{"compound": "the reaction cyclo[C(CHCH)CHCHCHCH]* → cyclo[C(CCH)CHCHCHCH]* + H* on Al/Co-terminated CoAl(110)", "method": "rev-vdW-DF2", "remark": "this method missed its lab check", "activation barrier from the adsorbed reactant [eV]": 0.70}
{"compound": "hydroxylated α-Al₂O₃(0001) surface (15.3 bridging OH nm⁻²)", "system": "reaction O-H* + SiH2Cl2 → O-SiH2Cl* + HCl (first ligand exchange), 1.37 nm² surface cell", "method": "rev-vdW-DF2//r2SCAN+rVV10", "remark": "r2SCAN+rVV10 missed its lab check on barriers", "activation barrier (from the adsorbed state) [eV]": 0.31, "transition-state energy (relative to the separated reactants) [eV]": -0.20, "reverse barrier (from the adsorbed state) [eV]": 0.29, "overall barrier (largest rise from any state to a later one, desorption included) [eV]": 0.62}
{"compound": "bilayer of α-In2Se3-type In2S3 (fourfold side up) on α-In2Se3-type In2S3 (fourfold side down) midway between AbBcA BaCcB and AbBcA CbAaC stacking", "system": "stacking listed bottom to top, anions in uppercase, under an out-of-plane electric field D/ε0, positive pointing up, fixed atomic positions", "method": "r2SCAN+rVV10", "remark": "not checked against measurements", "energy relative to AbBcA BaCcB stacking at -2 V/nm [meV per unit cell]": 21.47, "energy relative to AbBcA BaCcB stacking at -1 V/nm [meV per unit cell]": 21.48, "energy relative to AbBcA BaCcB stacking at -0.4 V/nm [meV per unit cell]": 21.47, "energy relative to AbBcA BaCcB stacking at 0 V/nm [meV per unit cell]": 21.46, "energy relative to AbBcA BaCcB stacking at 0.4 V/nm [meV per unit cell]": 21.45, "energy relative to AbBcA BaCcB stacking at 1 V/nm [meV per unit cell]": 21.42}
{"compound": "unsupported w-ZnO(10-10) film (P6_3mc, 6 cation layers)", "system": "2×1 cell, with 1 × (O replaced by 2 Cl) on each face per 34 Å² cell", "method": "r2SCAN+rVV10", "remark": "not checked against measurements", "surface energy (mean of both faces, relative to the crystal and free HCl and H2O at 0 K) [J/m2]": 0.13, "energy relative to the bulk wurtzite (P63mc) phase and free HCl and H2O at 0 K [meV per cation]": 23.3, "energy change from the bare film (per O replaced by 2 Cl, taking up HCl and giving off H2O, negative if favorable) [eV]": -2.431, "magnitude of the difference between its faces' vacuum levels [eV]": 0.01, "change in ionisation energy from the bare film (from the bulk band edge, mean of both faces) [eV]": 0.89}
{"compound": "amorphous InGaZnO4 of low density (4.75 g/cm³)", "system": "O atom (bonded to 1 In, 1 Ga and 1 Zn; 3.86 Å from the defect) at interstitial H (charge -1; as a hydroxyl; nearest metals Ga at 2.3 Å, Zn at 2.4 Å, In at 2.6 Å, Zn at 2.9 Å and In at 3.0 Å)", "method": "r2SCAN meta-GGA", "remark": "not checked against measurements; a learned potential made the glass; metals trap two of the electrons, and in HSE06 such forms are almost never as stable as charge +1; without the cell's charged background, about 0.2 eV higher per unit of positive charge; with the core hole its sign may differ", "initial-state O 1s binding-energy shift (relative to its element's mean in the defect-free film) [eV]": 0.11, "initial-state O 1s binding-energy shift (relative to the same atom without the defect) [eV]": -0.09}
{"compound": "a free-standing (101) film of 8 cation layers cut from polar orthorhombic (Pca21) HfO2", "system": "polar axis c, 1×2 cell, with 1 × (F⁻ added on the positive face and O replaced by F on the negative face) per 73 Å² cell", "method": "r2SCAN+rVV10", "remark": "not checked against measurements; rough", "energy of a triplet state above the singlet [eV]": 4.3}
{"compound": "O interstitial in amorphous In-Ga-Zn-O (In:Ga:Zn = 3:2:1)", "system": "at a site where it rests at charge 0 as a peroxide ion, with O bonded to Ga at 1.93 Å, In at 2.28 Å, and O bonded to In at 2.25 Å, Fermi level at the conduction band minimum, against ½O2", "method": "HSE06 (relaxed in HSE06)", "remark": "a learned potential made the glass; not checked against measurements, and a related check on crystals missed; one site in one model", "formation energy (charge -2) [eV]": -0.89}
{"compound": "reaction Ir(MeCp)(cod)* → Ir(cyclo[CCH2CH2CHCHCH2CH2CH])(MeCp)* + H* on Ir(111) precovered with 0.6 (MeCp) per nm²", "system": "1.61 nm² cell, cod: 1,5-cyclooctadiene", "method": "r2SCAN+rVV10//rev-vdW-DF2", "remark": "the same calculation in rev-vdW-DF2 missed its lab check on clean surfaces' barriers; it binds differently on the clean surface; the clean surface's value is doubtful", "energy of the transition state less that on the clean surface, both relative to the gas [eV]": 0.39}